RPBE on rescaled PBEsol geometries predicts that the surface step with line direction [1-10] on the (110) plane of cubic copper (#225) (non-reconstructed (5 5 -1) vicinal slab, 1 ML step height, 8.9 Å terrace width) (remark: the same calculation in r2SCAN+rVV10 missed its lab check) has an energy to form one repeat length of step edge of 0 meV and a step formation energy β per unit length of 0.1 meV/Å. RPBE on rescaled PBEsol geometries predicts that the open step edge parallel to [1-100] between (0001) terraces of hexagonal titanium (#194) (vicinal (11-27), 5.1 Å terraces, step height 1 ML, no reconstruction, avg. of 2 alternating steps) (remark: the same calculation in r2SCAN+rVV10 missed its lab check) has an energy to form one repeat length of step edge of 494 meV and a step formation energy β per unit length of 96.2 meV/Å. LDA on rescaled PBEsol geometries predicts that the step edge parallel to [1-210] (vicinal tilt toward (10-10)) between (10-11) terraces of hexagonal cobalt (#194) (monolayer-high step on the unreconstructed (40-43) vicinal surface, 17.0 Å wide terraces with closely spaced top two planes, PBEsol minimum-energy edge termination with 8-fold coordinated Co as its least coordinated atom) (remark: the same calculation in r2SCAN+rVV10 missed its lab check; depends on the convention for the terraces' area, here their perpendicular projection) has an energy to form one repeat length of step edge of 120 meV and a step formation energy β per unit length of 49.3 meV/Å. LDA on rescaled PBEsol geometries gives the open step (edge ∥ [11-2]) on the (111) surface (Ti termination) of cubic titanium mononitride (#225) (unreconstructed single-layer step, (375) vicinal, 7.4 Å terraces, lowest-energy PBEsol edge termination at midway chemical potentials, least-coordinated atom Ti with 3 neighbours, 1 excess N per period relative to bulk and terraces) (remark: the same calculation in r2SCAN+rVV10 missed its lab check; the unreconstructed terrace may be unstable against steps) a step energy per repeat unit at the midpoint of the pure-element chemical potential limits of -964 meV, an E_step per unit length (μ midway between the pure-element limits) of -188.3 meV/Å, a step energy per repeat unit under Ti-rich conditions (Δμ_Ti = 0 relative to elemental Ti) of 1214 meV and a step energy per repeat unit under N-rich conditions (Δμ_N = 0 relative to elemental N) of -3143 meV. DFT (PBEsol) gives the open step edge parallel to [11-2] between (111) terraces of cubic nickel (#225) (non-reconstructed (465) vicinal slab, 1 ML step height, 12.2 Å terrace width) (remark: the same calculation in r2SCAN+rVV10 missed its lab check) an energy to form one repeat length of step edge of 854 meV and a step formation energy β per unit length of 201.5 meV/Å. RPBE on rescaled PBEsol geometries predicts that the surface step with line direction [010] on the (100) plane of cubic tungsten (#229) (non-reconstructed (501) vicinal slab, 1 ML step height, 7.9 Å terrace width) (remark: the same calculation in r2SCAN+rVV10 missed its lab check; the unreconstructed terrace may be unstable against steps) has an energy to form one repeat length of step edge of -108 meV and a step formation energy β per unit length of -33.9 meV/Å.